Calculated properties

HSE gives hexagonal KNbSe2 [P6_3/mmc] a calculated Eg of 1.19 eV.
r²SCAN gives trigonal In2Al4As5Sb [P3m1] (lattice fixed to that of In2Al4P5Sb) a harmonic mean of the directional hole effective masses of 0.268 mₑ.